First-principles data

Hf2TaNbS4Se4 (C2/m, No. 12)
functional: r²SCAN+rVV10
formation energy: -1.4 eV/atom

LiPbSb (F-43m)
functional: DFT (PBEsol)
formation energy: -0.2 eV/atom

CdAu5Al (P4/mmm, No. 123)
functional: DFT (PBEsol)
formation energy: -0.2 eV/atom

Zr2MoTiSi4 (Pm, No. 6)
functional: DFT-LDA
remark: doubtful: it includes the strain energy of another functional's geometry
formation energy: -0.7 eV/atom

Y2Sc2AlN5 (Immm, No. 71)
functional: r2SCAN meta-GGA
formation energy: -1.7 eV/atom

HfSnSi2CGe3 (Cm)
functional: DFT (PBEsol)
formation energy: 0.2 eV/atom

ZrTi2S3Se3 (P3m1, No. 156)
functional: HSE06+D3(BJ)
remark: doubtful: it includes the strain energy of another functional's geometry
formation energy: -1.5 eV/atom

Ni3PtN (Pm-3m, No. 221)
functional: RPA@r²SCAN
formation energy: 0.0 eV/atom

ScPtZn2 (Fm-3m)
functional: r²SCAN+SOC
formation energy: -0.7 eV/atom

TaVC (Cm)
functional: r²SCAN+SOC
formation energy: -0.6 eV/atom

MgYIr2Ga2 (P-3m1, No. 164)
functional: PET-OMat-S (machine-learned potential)
formation energy: -0.7 eV/atom

WCu5 (P-62m, No. 189)
functional: r²SCAN+SOC
formation energy: 0.3 eV/atom

MgLuPt2Al2 (P-3m1, No. 164)
functional: MACE-MPA-0 (machine-learned potential)
formation energy: -1.0 eV/atom

In4P3As (P3m1, No. 156)
functional: r2SCAN meta-GGA
formation energy: -0.4 eV/atom

B2 TiAl (Pm-3m, No. 221)
functional: PET-OMAD-S (machine-learned potential)
formation energy: -0.3 eV/atom
experiment: TiAl (P4/mmm): formation enthalpy = -0.37519 eV/atom (from fcc Al and alpha-Ti)

CaAuHg3 (I4mm, No. 107)
functional: DFT (PBEsol)
formation energy: -0.4 eV/atom